Calculated properties

| formula | symmetry | case | method | remark | result | experimental value |
|---|---|---|---|---|---|---|
| AuIr3O8 | Cmmm | (001) surface | DFT (r2SCAN) | - | electron work function 5.80 eV | - |
| Sc12Hf4N15 | Im-3m | - | r2SCAN, for the best-conducting or the mean polarisation | above a zero of ε1 at 2.08 eV that is too damped to count | lowest plasmon resonance energy (max-conductivity or avg. polarization) 14.33 eV | - |
| GeSeS | I2_12_12_1 | - | DFT (r2SCAN) | - | calculated minimum vertical gap between the valence and conduction bands 2.29 eV | - |
| TlInF6 | Pmn2_1 | - | DFT (r2SCAN) | - | D_calc 7.51 g/cm3; E_hull (compound itself excluded from the hull) 12 meV atom⁻¹; cohesive energy per atom 3.61 eV atom⁻¹ | - |
| NiCr2O7 | P-1 | - | r2SCAN+U | - | volume per atom 16.4 Å³/atom | - |
| HfGeO4 | I4_1/amd | - | DFT (r2SCAN) | - | magnetization M 0.00 μB/atom | - |
| MoF3 | R32 | temperature: 300 | Boltzmann equation in the hybrid HSE06 | - | average phonon broadening relative to mode frequency at 300 K from the BTE with the HSE06 hybrid functional 2.00 %; proportion of lattice thermal conductivity due to interband phonon tunnelling at 300 K (Boltzmann transport, HSE06) 4.00 % | - |
| Ga2SiS | I-42d | temperature: 300, mass of: S, mass: 14.0 | Boltzmann equation in r2SCAN, with S's mass set to 14 | - | κl,avg (300 K, BTE, r2SCAN, mass of one element modified) 15.02 W m⁻¹ K⁻¹; lattice thermal conductivity along the most conductive direction at 300 K (BTE, r2SCAN, atomic mass of one element changed) 15.49 W m⁻¹ K⁻¹; lattice thermal conductivity along the least conductive direction at 300 K (BTE, r2SCAN, one element's atomic mass modified) 14.78 W m⁻¹ K⁻¹; ratio of κph along the most conductive direction to that along the least conductive at 300 K with one element assigned a different mass (Boltzmann transport, r²SCAN meta-GGA) 1.05; isotopically pure average lattice thermal conductivity at 300 K (r2SCAN, BTE, one element's mass changed) 15.42 W m⁻¹ K⁻¹; average frequency-normalised phonon broadening at 300 K from Boltzmann transport in r2SCAN with a modified mass for one element 0.76 % | - |
| Sc3Pd7Au2 | Cmmm | - | r2SCAN+rVV10 | - | magnetization M 0.00 μB/atom | - |
| Pd2I3Br | P-4 | - | DFT (r2SCAN) | - | magnetization M 0.00 μB/atom | - |
| Ni5Ag7Zn2Al2Ge2 | P4/mmm | - | DFT (r2SCAN) | - | volume per atom 14.4 Å³/atom | - |
| Cs3KRe2N6 | C2/m | - | DFT (r2SCAN) | - | max. principal κL (300 K, BTE, r2SCAN) 1.95 W m⁻¹ K⁻¹ | - |
| CsKGa2O4 | Pbca | - | r2SCAN+rVV10 | - | formation energy -2.04 eV atom⁻¹ | - |
| ThHg3 | P6_3/mmc | - | isotropic Eliashberg theory in r2SCAN | - | Tc (iso. Eliashberg, r2SCAN) 0.4 K | - |
| AlBS3 | Cc | - | DFT (r2SCAN) | - | elastic shear modulus 35 GPa; elastic modulus 85 GPa | - |
| TlPb2BiSe4 | R-3m | - | HSE06+D3 | - | volume per atom 28.4 Å³/atom | - |
| Zr2As3Se | P4mm | spin-orbit: if heavy | DFT (r2SCAN) | - | lowest principal value of ρe-ph at 300 K from r2SCAN with any correction for spin-orbit interaction 14.44 μΩ-cm; ratio of worst-direction to best-direction resistivity in r2SCAN, after any SOC correction 16.54; r2SCAN Ziman electron-phonon resistivity at 77 K, SOC-corrected where applicable 3.09 μΩ-cm; temperature coefficient of the phonon-limited resistivity at 300 K (r2SCAN, with any spin-orbit correction) 0.364 % per K; Drude momentum relaxation time of electrons at 300 K in r2SCAN, with any spin-orbit coupling correction included 10.1 fs; Drude plasma frequency from r2SCAN, SOC-corrected where applicable 4.81 eV | - |
| Li4Bi3 | I4/mmm | - | r2SCAN, from the optical spectrum | - | Drude plasma energy ħω_p 5.28 eV | - |
| ZrV2O7 | C2/c | - | DFT (r2SCAN) | - | D_calc 2.50 g/cm3; E_hull (compound itself excluded from the hull) 23 meV atom⁻¹; cohesive energy per atom 6.36 eV atom⁻¹ | ZrV2O7 (cubic, Pa-3): density 3.0223 g/cm³ (ceramic, 300 K, XRD Rietveld refinement) |
| stannite-type Cu2HgSiTe4 | - | temperature: 300 | derived from AMSET without the carriers' screening of phonons (r2SCAN's bands fitted to HSE06's, with spin-orbit coupling), and from the phonons' Boltzmann equation (r2SCAN+rVV10) | - | figure of merit zT at 300 K and optimal hole doping, with κl from first principles 0.15 | - |
| Sn2Se3 | R-3m | - | DFT (r2SCAN) | - | intermediate principal plasma energy normalized to the largest 1; solar-weighted absorptance of a planar surface 56 %; −Re(ε)/Im(ε) at a wavelength of 1550 nm 0.48; reflectivity R(λ = 1550 nm) 68 %; reflectivity difference ΔR between polarisations at λ = 1550 nm 13 points | - |
| Ti4V3SbO18 | P1 | - | DFT (r2SCAN) | - | bulk modulus K 147 GPa | - |
| CaAl3 | P6_3/mmc | - | DFT (r2SCAN) | - | elastic shear modulus 36 GPa; elastic modulus 92 GPa | - |
| AgGe2Br5 | C2/m | (001) surface | r2SCAN+rVV10 | - | surface energy σ 0.20 J/m2 | - |